- cubic KNa₂SbSe₃ (No. 198): r²SCAN+rVV10 mean atomic volume 27.7 Å³/atom
- Ag3InF6 (R3): r²SCAN+rVV10 splitting between the lowest and next conduction bands at the conduction band minimum 4.79 eV, smallest separation ΔE_min to the next band for near-edge hole states 0.00 eV, effective hole mass m_h* along the direction of smallest mass 6.38 m_e, hole effective mass in the heaviest direction 23.14 m_e, magnitude of the exchange splitting of the valence band edge 0.00 eV, energy separation to the next band at the valence band maximum 0.02 eV
- orthorhombic W₂NiRu (2 2 1) (No. 63), NM calculation: r2SCAN electron work function 4.81 eV
- monoclinic La₃Nb₈O₂₄ (No. 12): r2SCAN total magnetic moment per atom 0.00 μB per atom
- rhombohedral Sn₄As₂Se (No. 166): r²SCAN+rVV10 modulus of rigidity 31 GPa, E 78 GPa
- TlIn7P8S32 (P-4): HSE06+D3 calculated electronic band gap 2.69 eV
- rhombohedral Ba₆Cd₂As₂S₅ (No. 166): r²SCAN+rVV10 enthalpy of formation -1.90 eV/atom
- orthorhombic NiTiO₃ (No. 44): r2SCAN enthalpy of formation -2.39 eV/atom; vs lab value: NiTiO3 (R-3): formation enthalpy -1202.4 kJ/mol (298 K)
- tetragonal Ba₂Nb₇O₈F₂ (No. 139): r2SCAN bulk elastic modulus 151 GPa
- Na3CaMg5Al3P8 (P1): r2SCAN enthalpy of formation -0.87 eV/atom
- cubic ScPdSn (No. 216): r2SCAN calculated electronic band gap 0.00 eV
- orthorhombic Hf₈Ge₄Si₆SbTe (No. 38): r2SCAN weighted surface energy of the Wulff shape 0.67 J m-2, proportion of the equilibrium particle surface occupied by the dominant facet type 67 %, flatness of the minimum-surface-energy crystal shape 4.2, elongation of the Wulff shape 1.06, sphericity of the Wulff shape 0.66, formation energy at a particle size of 5 nm -0.532 eV/atom
- orthorhombic Ca₃TeSeS (No. 44): HSEsol calculated electronic band gap 2.33 eV
- orthorhombic BaSrGe (1 0 0) (No. 62): r2SCAN adsorption energy of the undissociated NH₃ molecule with the r²SCAN meta-GGA -0.68 eV
- cubic AuZnAl (3 3 1) (No. 216): r2SCAN specific surface energy 1.08 J m-2
- monoclinic Ba₅Ge₄S₃ (No. 11): r2SCAN total magnetic moment per atom 0.00 μB per atom
- monoclinic Tl₂ZnO₂ (No. 15): r2SCAN total magnetic moment per atom 0.00 μB per atom
- monoclinic NaLiMg₃W₅N₁₀ (0 0 1) (No. 6): the study of adsorption in HSE06+D4 (starting from r²SCAN's structures) (remark: on one of two sides that nearly tie) adsorption energy ΔE_H calculated with HSE06+D4 -1.30 eV, adsorption energy ΔE_Cl calculated with HSE06+D4 -1.30 eV, difference in adsorption energies ΔE_ads(H) − ΔE_ads(Cl) from D4-corrected HSE06 -0.01 eV
- MgFeIr3Be (P3m1): r2SCAN highest magnetic moment on any atom 3.24 μB, μ_0M_s 0.00 T, absolute spin polarisation at the Fermi level 0.00 %, min(E_non-FM) − E_FM -105 meV per magnetic atom
- tetragonal TaPd₅Te₂ (0 0 1) (No. 139): r2SCAN specific surface energy 0.12 J m-2
- TaIn (P4/nmm): r2SCAN mean atomic volume 20.4 Å³/atom
- cubic ThV₂₆ (1 1 0) (No. 229): r2SCAN specific surface energy 2.19 J m-2
- tetragonal Ni₂CuAl (1 0 0) (No. 139), NM calculation: r2SCAN specific surface energy 2.25 J m-2
- rhombohedral KCa₃Pb₃Cl₁₃ (No. 146): r2SCAN total magnetic moment per atom 0.00 μB per atom